Task: estimate the PBEsol result for Nb2In7C (R-3m) (wavelength: 633, thickness: 10).
Answer: ⟨σ$_{abs}$⟩/V over the 400–700 nm band for a small sphere in H₂O 7.3 μm² per μm³, ⟨σ$_{abs}$⟩/V over the 700–1350 nm band for a small sphere in H₂O 1.7 μm² per μm³ and mean imaginary relative permittivity ε″ due to interband transitions in the 800–2500 nm range 103.2

Q: What does PBEsol give for NaMo2S4 (C2/m) (wavelength: 633, thickness: 10)?
A: The ⟨σ$_{abs}$⟩/V over the 400–700 nm band for a small sphere in H₂O is 5.4 μm² per μm³, the ⟨σ$_{abs}$⟩/V over the 700–1350 nm band for a small sphere in H₂O is 3.5 μm² per μm³ and the mean imaginary relative permittivity ε″ due to interband transitions in the 800–2500 nm range is 5.2.

Q: What does r²SCAN give for CaGaAl (Pnma) (wavelength: 260, thickness: 10)?
A: The ⟨σ$_{abs}$⟩/V over the 400–700 nm band for a small sphere in H₂O is 10.0 μm² per μm³, the ⟨σ$_{abs}$⟩/V over the 700–1350 nm band for a small sphere in H₂O is 4.1 μm² per μm³ and the mean imaginary relative permittivity ε″ due to interband transitions in the 800–2500 nm range is 26.8.

Task: estimate the PBEsol result for Lu$_2$YS$_4$ (C2/m) (wavelength: 633, thickness: 10).
Answer: ⟨σ$_{abs}$⟩/V over the 400–700 nm band for a small sphere in H₂O 3.7 μm² per μm³, ⟨σ$_{abs}$⟩/V over the 700–1350 nm band for a small sphere in H₂O 20.3 μm² per μm³ and mean imaginary relative permittivity ε″ due to interband transitions in the 800–2500 nm range 2.7